crystal  symmetry  case  method  remark  result
Zn₅Au₆Mg  No. 71  -  PBEsol  -  computed energy gap 0.00 eV
Pt9CuZn2  P4/mmm  Li substituting for Zn, 1 in 8  r2SCAN  -  unit-cell parameter a 3.879 angstrom; unit-cell edge length c 11.65 angstrom; doped-site bond distance d_avg, averaged over the 12 nearest neighbours 2.740 angstrom; volumetric strain based on volume per atom -0.283 %
L12 Ru₃Nb  No. 221  Ag_Nb, 1 out of 8  r2SCAN  -  unit-cell parameter a 3.870 angstrom; doped-site bond distance d_avg, averaged over the 12 nearest neighbours 2.725 angstrom; volumetric strain based on volume per atom -0.121 %
YAsTe  No. 62  Bi_Te, 1 out of 8  LDA  doubtful  substitutional energy 1.70 eV
NbTi₄ZrN₆  No. 10  V_Ti× (site 2 of 2), supercell size: 24 atoms  r2SCAN  -  density of states N(E) averaged over approximately EF ± 0.4 eV 0.348 states/eV per atom
CaCo2B2N  I4/mmm  -  r2SCAN  -  density of states N(E) averaged over approximately EF ± 0.2 eV 0.477 states/eV per atom; spin polarisation near the Fermi level -67.98 %; largest atomic spin magnetic moment 0.645 μ_B
ZnSrOTe  No. 36  -  HSE06  -  computed min. direct gap 2.749 eV
Al₂CuPd  No. 123  V_Pd×, supercell size: 32 atoms  r2SCAN  -  mean outward displacement of first-shell atoms from the defect site -0.072 angstrom; max. displacement of host atoms 0.074 angstrom